{"formula": "WTe2", "case": "sheet, two layers, turned 180°, Te over W", "xc": "HSE06", "computed minimum vertical band gap [eV]": 1.579}
{"formula": "MoTe2", "case": "2D slab, two monolayers in the same orientation, tellurium above tellurium", "xc": "GLLB-SC", "computed minimum vertical band gap [eV]": 1.550}
{"formula": "MoSSe", "case": "sheet, two layers, turned 180°, S over Se", "xc": "HSE06", "computed minimum vertical band gap [eV]": 1.604}
{"formula": "SeTeW", "case": "2D slab, parallel bilayer, Te-on-W stacking", "xc": "HSE06", "computed minimum vertical band gap [eV]": 1.271}
{"formula": "InS", "case": "2D slab, two monolayers stacked with a 180° twist, sulfur above sulfur", "xc": "LDA", "computed minimum vertical band gap [eV]": 1.381}
{"formula": "BiSbSe3", "case": "sheet, two layers, turned 180°, Se over Sb", "xc": "HSE06+D3(BJ)", "computed minimum vertical band gap [eV]": 0.787}
{"formula": "GaInS2", "case": "2D slab", "xc": "HSE06@PBE", "computed minimum vertical band gap [eV]": 2.942}
{"formula": "BN", "case": "sheet, two layers, parallel, N over B", "xc": "HSE06", "remark": "doubtful: the step to a band edge, which was taken from another method's bands, may not hold here", "computed minimum vertical band gap [eV]": 5.923}
{"formula": "PtS2", "case": "sheet, two layers, parallel, S over a deeper S", "xc": "HSE06@PBE", "computed minimum vertical band gap [eV]": 1.889}
{"formula": "CGe", "case": "2D slab, two monolayers stacked with a 180° twist, carbon above carbon", "xc": "PBE", "computed minimum vertical band gap [eV]": 1.869}
{"formula": "MoS2", "case": "2D slab, parallel bilayer, S-on-Mo stacking", "xc": "non-SCC DFTB+LJ (tight binding)", "computed minimum vertical band gap [eV]": 2.202}
{"formula": "SbScSe2Te", "case": "2D slab, parallel bilayer, Te-on-Se stacking", "xc": "revTPSS", "remark": "doubtful: the gap is so narrow that the bands may be crossed or inverted", "computed minimum vertical band gap [eV]": 0.029}
{"formula": "Cd2AsI", "case": "sheet, two layers, parallel, I over As", "xc": "rSCAN", "computed minimum vertical band gap [eV]": 0.392}
{"formula": "Ga2SSe", "case": "2D slab, 180°-twisted bilayer, S-on-Ga stacking", "xc": "HSE06@PBE", "computed minimum vertical band gap [eV]": 2.595}
{"formula": "O2Sn", "case": "2D slab, bilayer, parallel stacking, O above subsurface O", "xc": "HSEsol", "computed minimum vertical band gap [eV]": 4.103}
{"formula": "InTe", "case": "sheet", "xc": "HSE03", "computed minimum vertical band gap [eV]": 2.183}
{"formula": "CdF2", "case": "sheet, two layers, turned 180°, F over Cd", "xc": "HSEsol", "computed minimum vertical band gap [eV]": 5.244}
{"formula": "GaSe", "case": "sheet", "xc": "HSE06", "computed minimum vertical band gap [eV]": 3.104}
{"formula": "SnSe2", "case": "sheet, two layers, parallel, Se over Sn", "xc": "HSE06@PBE", "computed minimum vertical band gap [eV]": 1.526}
{"formula": "Hf2N2IBr", "case": "sheet, two layers, parallel, I over Hf", "xc": "r2SCAN+rVV10", "computed minimum vertical band gap [eV]": 2.190}
{"formula": "Bi2STe2", "case": "2D slab", "xc": "PBE+D3(BJ)", "computed minimum vertical band gap [eV]": 1.258}
{"formula": "Se2W", "case": "2D slab, two monolayers stacked with a 180° twist, selenium above selenium", "xc": "HSE06@PBE", "remark": "doubtful: the step to a band edge, which was taken from another method's bands, may not hold here", "computed minimum vertical band gap [eV]": 2.286}
{"formula": "In2SSe", "case": "2D slab, parallel bilayer, Se-on-S stacking", "xc": "HSE06", "computed minimum vertical band gap [eV]": 2.206}
{"formula": "GaInTe2", "case": "2D slab, two monolayers stacked with a 180° twist, tellurium above tellurium", "xc": "PBEsol+D3", "computed minimum vertical band gap [eV]": 1.192}